DFT results

Compound & System & Functional & Remark & Result \\
\hline
O vacancy with added NH near the interface of amorphous SiO$_{2}$ on amorphous InGaZnO$_{4}$ & 3.3 Å from interface 1 on the amorphous InGaZnO$_{4}$ side & DFT-r2SCAN & one site in one model; includes a wider rearrangement of the stack; a lower structure may be missing; not checked against measurements & E$_{bind}$ relative to a free NH radical (Fermi energy at the CBM of amorphous InGaZnO$_{4}$, positive for exothermic binding) 3.12 eV \\
O vacancy with added NH near the interface of amorphous HfO$_{2}$ on amorphous In$_{2}$O$_{3}$ & 2.4 Å from interface 1 on the amorphous In$_{2}$O$_{3}$ side & DFT-HSE06 & one site in one model; a lower structure may be missing; not checked against measurements & E$_{bind}$ relative to a free NH radical (Fermi energy at the CBM of amorphous In$_{2}$O$_{3}$, positive for exothermic binding) 1.96 eV \\